vdW-DF2 run on LiSr2CuO4 (space group P4/mmm) (remark: without LO-TO splitting) finished: highest-frequency Γ mode without LO–TO splitting = 525 1/cm
PBEsol run on ScRhPtSn (space group I-4m2), (110) biaxial strain, ε = +4.5% finished: electronic density of states near the Fermi level (within about 0.2 eV) = 0.506 states/eV per atom, ⟨vF⟩ = 2.637 10⁵ m/s, strain energy per atom = 66.91 meV atom⁻¹, direction-averaged in-plane stress σip (positive for tension) = 13.40 GPa
r2SCAN run on Ta5Ru (space group C2/m) finished: shortest center-to-vertex distance in the Ta coordination polyhedron = 2.775 Å, longest Ta–neighbour distance in the first coordination sphere = 3.314 Å
r2SCAN+D3(BJ) run on C26H8Br2F14N2O4 (space group P-1) (remark: doubtful: two programs disagree under rVV10) finished: average electron effective mass = 3.77 m_0
Stillinger-Weber (force field) run on Cd6SSeTe4 (space group Cm) finished: minimum optical phonon frequency ω_min at the Γ point (imaginary modes negative) = 35.15 1/cm
vdW-DF2 run on Np3Te4 (space group I-43d) finished: magnetic moment per atom = 1.86 μB per atom
r2SCAN+rVV10 run on Hf4S4Se3Te (space group P3m1) (remark: doubtful: it includes the strain energy of another functional's geometry) finished: formation enthalpy = -1.63 eV atom⁻¹
HSE06 run on Ga4Al2N3AsP2 (space group R3), (0001) biaxial strain, ε = +2.4% finished: calculated bandgap energy = 0.00 eV